Simulation summary

## lone Cd atom on a free-standing graphene sheet with a 555777-type double vacancy
r2SCAN+rVV10 results
remark: this method missed its lab check
binding energy (at its deepest site, against the free atom, positive if bound): 0.19 eV
energy relative to the free atom (at the transition state for passing through): 6.74 eV
energy relative to bulk Cd (at its deepest site): 1.14 eV
energy relative to bulk Cd (at the transition state for passing through): 8.06 eV
energy relative to an adatom on the pristine sheet (at its deepest site): -0.01 eV
energy relative to an adatom on the pristine sheet (at the transition state for passing through): 6.91 eV

## one O atom on free-standing graphene with a divacancy whose 4 rim atoms are replaced by O
RPBE-D3(0) on r2SCAN+rVV10 geometries results
remark: barely checked against measurements; a lower site may be missing
binding energy (at its deepest site, against the free atom, positive if bound): 3.34 eV
energy relative to ½ O2 (at its deepest site): -0.46 eV
energy relative to an adatom on the pristine sheet (at its deepest site): -1.52 eV

## copper (Cu) in Fm-3m, No. 225, Ni_Cu–F_Cu defect pair, supercell of 108 sites, pair distance 2.07 Å, ideal sites 2.53 Å apart, 4 shared host neighbours
PBEsol on rescaled r2SCAN geometries results
remark: the same calculation in r2SCAN missed its lab check on indium's pairs in Cu and Ag
binding energy (positive if they attract): -0.121 eV

## one Sr adatom on free-standing monolayer 1H-MoS2 carrying a columnar O double substitution of S
HSE06+rVV10 on r2SCAN+rVV10 geometries results
remark: the same calculation in r2SCAN+rVV10 missed its lab check; may not be converged
binding energy (at its deepest site, against the free atom, positive if bound): 2.57 eV
energy relative to the free atom (at the transition state for passing through): 4.10 eV
energy relative to an adatom on the pristine sheet (at its deepest site): -0.99 eV
energy relative to an adatom on the pristine sheet (at the transition state for passing through): 5.68 eV

## Rh in Fm-3m, Cu-C pair (Cu on Rh's site and interstitial C), 108-site supercell
r2SCAN results
remark: not checked against measurements
binding energy (of the most stable configuration found, positive if they attract): 0.150 eV

## one K atom on free-standing monolayer 1H-MoSe2 with a vacancy of one Mo and all its six Se neighbours
r2SCAN+rVV10 results
remark: this method missed its lab check; the empty opening is metastable
binding energy (at its deepest site, against the free atom, positive if bound): 3.44 eV
energy relative to the free atom (at the transition state for passing through): -2.47 eV
energy relative to bulk K (at its deepest site): -2.52 eV
energy relative to bulk K (at the transition state for passing through): -1.55 eV
energy relative to an adatom on the pristine sheet (at its deepest site): -1.83 eV
energy relative to an adatom on the pristine sheet (at the transition state for passing through): -0.86 eV

## one Nb atom on free-standing monolayer GaSe with one Se vacancy in the upper face
HSE06+rVV10 on r2SCAN+rVV10 geometries results
remark: the same calculation in r2SCAN+rVV10 missed its lab check
binding energy (at its deepest site, against the free atom, positive if bound): 5.90 eV
energy relative to the free atom (at the transition state for passing through): -2.18 eV
energy relative to an adatom on the pristine sheet (at its deepest site): -4.57 eV
energy relative to an adatom on the pristine sheet (at the transition state for passing through): -0.85 eV

## one Ca atom on free-standing monolayer 1H-WSe2 with a vacancy of one W and all its six Se neighbours
RPBE on r2SCAN+rVV10 geometries results
remark: the same calculation in r2SCAN+rVV10 missed its lab check; the empty opening is metastable
binding energy (at its deepest site, against the free atom, positive if bound): 4.65 eV
energy relative to the free atom (at the transition state for passing through): -4.59 eV
energy relative to an adatom on the pristine sheet (at its deepest site): -4.59 eV
energy relative to an adatom on the pristine sheet (at the transition state for passing through): -4.53 eV

## ruthenium (Ru) in P63/mmc, No. 194, defect pair of interstitial hydrogen and off-center fluorine substituting for ruthenium, 96-site supercell, F–H distance 3.55 Å, no shared host neighbors, F coordinated by 3 Ru and H by 6 Ru
PBEsol on rescaled r2SCAN geometries results
remark: not checked against measurements; may include binding to the vacancy beside F; the interaction reaches far, so further shells and periodic images may matter
binding energy (positive if they attract): 0.065 eV

## one Cl atom on a suspended h-BN monolayer with a V_B whose 3 rim atoms are O-substituted
r2SCAN+rVV10 results
remark: barely checked against measurements
binding energy (at its deepest site, against the free atom, positive if bound): 0.63 eV
energy relative to ½ Cl2 (at its deepest site): 0.66 eV
energy relative to an adatom on the pristine sheet (at its deepest site): 0.00 eV

## one Ga atom on free-standing monolayer 1H-MoSe2 with a vacancy of one Mo and all its six Se neighbours
HSE06+rVV10 on r2SCAN+rVV10 geometries results
remark: the same calculation in r2SCAN+rVV10 missed its lab check; the empty opening is metastable
binding energy (at its deepest site, against the free atom, positive if bound): 5.40 eV
energy relative to an adatom on the pristine sheet (at its deepest site): -4.05 eV

## Mo in Im-3m, Ti-P pair (Ti on Mo's site and P on Mo's site), 108-site supercell, 3.03 Å apart, on lattice sites 3.15 Å apart, sharing 4 host neighbours
r2SCAN results
remark: this method missed its lab check on indium's pairs in Cu and Ag
binding energy (positive if they attract): 0.016 eV